Calculated properties

Q: What does B2GP-PLYP-D3(BJ)//ωB97X-D3(BJ) give for the gas-phase dissociative ionization e⁻ + WF6(NHMe2) → WF5(NHMe2) + F⁺ + 2 e⁻ (remark: not checked against measurements)?
A: The thermochemical threshold E_th(0 K) is 21.25 eV.

Q: What does TASK on r2SCAN geometries give for SnO2:Ti (P42/mnm, 3.12% of Sn sites, [Ti] = 8.6×10²⁰ cm⁻³) (periodic neutral impurities, r2SCAN lattice of the undoped host, spin-orbit coupling neglected) (remark: not checked against measurements)?
A: The free carriers per dopant in the host bands is 0.00.

Q: What does ωB97M-V//PBE0-D3(BJ) give for the gas-phase reaction YF2 → YF + F (remark: not checked against measurements)?
A: The bond dissociation energy at 298 K (as an enthalpy) is 603.8 kJ/mol, the G(products) − G(reactants) at 298 K and 1 bar is 573 kJ/mol, the G(products) − G(reactants) at 500 K and 1 bar is 552 kJ/mol and the G(products) − G(reactants) at 700 K and 1 bar is 530 kJ/mol.

Task: estimate the DFT-r2SCAN result for a vacant Ga site (Va_Ga) in CuAu-I ordered InGaAs2 (In and Ga in alternate (001) planes (the real alloy is mostly random), charge -3, atom: In with 4 As at 2.59 to 2.66 Å, 4.1 Å from the defect).
Answer: net Bader charge on In in the ground state 0.67 e and defect-induced change in the Bader charge on indium -0.04 e

Task: estimate the r2SCAN-D4//ωB97X-D3(BJ) result for the reactant complex of the gas-phase ligand exchange SiH(N(CH3)2)3 + AlH3 → SiH2(N(CH3)2)2 + AlH2(N(CH3)2) (2S+1 = 1) (remark: not checked against measurements).
Answer: H_rel (298 K, separated reactants as zero) -112.7 kJ/mol

Task: estimate the r2SCAN+rVV10 result for Si substitutional at the Mo site of freestanding single-layer 2H-MoTe2 (remark: such values missed their lab check).
Answer: acceptor ionization energy (0/−) 0.70 eV, acceptor level (0/−) below E_c 0.48 eV, (0/-1) transition level referenced to vacuum -4.38 eV, double acceptor level (−/2−) above E_v 1.37 eV, double acceptor level (−/2−) below E_c -0.20 eV and (-1/-2) transition level referenced to vacuum -3.70 eV

Q: What does DFT-r2SCAN give for Mo at an interstitial site (Mo_i) in InN (remark: the guest may have taken a host atom's site)?
A: The Bader charge of the Mo atom in charge state +6 is 2.21 e.

Task: estimate the HSE06 on r2SCAN geometries result for substitutional Ga on the As site at a perfect screw dislocation in GaAs (F-43m) (Burgers vector 1/2⟨110⟩, line along ⟨110⟩, core structure: glide set, reconstructed with a double period, one defect per 16.0 Å of line) (remark: not checked against measurements).
Answer: (-1/-2) transition level above the bulk valence band maximum for the defect in bulk material 0.73 eV